Simulation summary

| Compound | Space group | Theory | Density [g/cm³] | Energy above competing phases [meV/atom] | Cohesive energy [eV/atom] |
|---|---|---|---|---|---|
| RbKNaGaCl6 | P21 | r²SCAN | 2.61 | 88 | 3.16 |